First-principles data

When the gas-phase reaction of RhCl(PF₃)₂ with CH₃CH(CH₃)OH to form Rh(CH₃CH(CH₃)O)(PF₃)₂ by proton transfer and HCl elimination is calculated with ωB97X-D3(BJ), the Rh-O distance (new bond in the first product) is 1.96 Å, the Rh-O Mayer bond order (new bond in the first product) is 0.68, the Hirshfeld charge on the Rh in the first product is 0.13 e, the H-Cl distance (new bond in the second product) is 1.28 Å and the H-Cl Mayer bond order (new bond in the second product) is 0.99.